Task: estimate the transition-state theory on rev-vdW-DF2//r2SCAN+rVV10 result for the reaction [C6H5N]H* + MoOF4 → [C6H5N]MoOF3* + HF at a full inhibitor layer of aniline (bound by aniline → C6H6N* + ½ H2; 2.6 per nm²) on bare Mo(110) surface (lateral cell area 1.54 nm², under 10 Pa of gas) (remark: not checked against measurements; each molecule is taken to wait as the bound ion; with estimated vibrations).
Answer: log10 k_r (reverse reaction, k_r in s⁻¹) at 400 °C 3.5, E_a,des of the gaseous product at 400 °C (Arrhenius) 0.49 eV, log10 of the rate coefficient for desorption of the gaseous product in s⁻¹ at 400 °C 11.8 and log10 of the reaction probability at 400 °C -8.3